compound	system	method	remark	frozen-atom removal energy (to take neutral fragment of 1 Al and 1 Cl far away with every atom frozen) [eV]
clean Al(100) surface after addition of 3.1 Cl/nm²	recoil ejection of AlCl from the surface, kick along the outward normal to the group fragment of 1 Al and 1 Cl as a whole with ligands that it shared with its neighbours, which has 6 Al-Al and 1 Cl-Al bonds to the surface and whose Al lies 3.98 Å below the highest atom, 1.27 nm² cell at 0 K	r2SCAN	this method missed its lab check on differences between elements' cohesive energies	3.31